wurtzite aluminum nitride, N self-interstitial (N_i), q = -3 | DFT (r2SCAN) (remark: such values missed their lab check, which had only other elements) | Al 2p binding energy shift relative to defect-free bulk in the initial-state approximation (single atom 1.8 Å from the defect centre): -1.80 eV | average initial-state Al 2p core-level shift (CLS, binding-energy scale) from pristine bulk for 2 atoms in the shell 2.0 Å from the defect center, lower in value of the shell's 2 environments: -1.81 eV | Al 2p BE(defective) − BE(pristine), initial state only, 2-atom mean for the higher-valued of 2 kinds of site at 2.0 Å from the defect centre: -1.43 eV | Al 2p binding energy shift relative to defect-free bulk in the initial-state approximation (single atom 2.7 Å from the defect centre): -1.41 eV
corundum (aluminum oxide), Co dopant on an Al site (Co_Al), q = 0 | DFT (r2SCAN) (remark: such values missed their lab check, which had only other elements) | Al 2p binding energy shift relative to defect-free bulk in the initial-state approximation (single atom 2.6 Å from the defect centre): 0.08 eV | ΔE_B(Al 2p) relative to the perfect crystal (initial state, mean of 3 atoms 2.8 Å from the defect centre): -0.05 eV | ΔE_B(Al 2p) relative to the perfect crystal (initial state, mean of 2 atoms 3.3 Å from the defect centre): -0.07 eV